compound & space group & case & theory & remark & result \\
\hline
NaHZnP$_2$O$_7$ & P$\bar{1}$, triclinic & +1.5% uniaxial strain along [100] & GGA-PBE & doubtful & hole mass (harmonic mean over directions) 4.301 m_e \\
Nb2C & P-3m1 & -1% biaxial strain in the (0001) plane & GGA-PBEsol & without LO-TO splitting & highest zone-center phonon 644 cm-1 \\
Br2 Mo1 P2 W1 & P-6m2 & - & rev-vdW-DF2 & - & volume 18.6 Å³/atom \\
CoRu & Pm$\bar{3}$m, cubic & - & GGA-PBEsol & without LO-TO splitting & highest zone-center phonon 219 cm-1 \\
AlCl3 & - & sheet, -1% biaxial strain in its plane & GGA-PBEsol & - & ionization potential 7.83 eV \\
PbCaF$_4$ & R$\bar{3}$m, rhombohedral & +2% biaxial strain in the (0001) plane, other dimensions held & GGA-PBEsol & - & lowest optical phonon at the zone centre (negative if imaginary) 79.98 cm⁻¹; mean electronic relative permittivity 2.857; long-wavelength refractive index (mean over directions) 1.690; birefringence (extraordinary less ordinary index) -0.003 \\
InY$_3$N$_4$ & R$\bar{3}$m, rhombohedral & - & HSE & - & calculated band gap 1.91 eV \\
CuI & - & atomically thin sheet, -3% uniaxial strain in its plane, at right angles to a shortest lattice vector & PBEsol+D3(BJ) & - & calculated smallest direct gap 1.992 eV \\
Ge$_2$BiSb$_3$Te$_8$ & R3m, rhombohedral & -1% biaxial strain in the (0001) plane & LDA & - & density of states within about 0.4 eV of the Fermi level 0.399 states/eV per atom \\
beta-ZnNi & Pm$\bar{3}$m, cubic & -3.6% uniaxial strain along [001] & MACE-MPA-0 (machine-learned potential) & - & energy relative to the unstrained cell 1.514 meV/atom; uniaxial stress, positive in tension -1.405 GPa \\
PbCdAs$_2$ & P$\bar{4}$m2, tetragonal & - & GGA-PBEsol & - & volume 29.3 Å³/atom \\
TaZrSi$_2$ & Pmmm, orthorhombic & - & GGA-PBEsol & - & density of states within about 0.2 eV of the Fermi level 0.517 states/eV per atom; mean Fermi velocity 5.761 10⁵ m/s \\